Simulation summary

## OH2I2 (C2/m, monoclinic), spin polarisation off
r2SCAN+D4 results
cell volume per atom: 24.9 Å³/atom

## CsB2F7 (P21212, orthorhombic)
GGA-PBE results
cell volume per atom: 18.5 Å³/atom

## Nb3IrB3 (Cmcm, orthorhombic)
GGA-PBE results
cell volume per atom: 12.0 Å³/atom

## MnFeO3 (R-3, rhombohedral)
r²SCAN results
cell volume per atom: 9.8 Å³/atom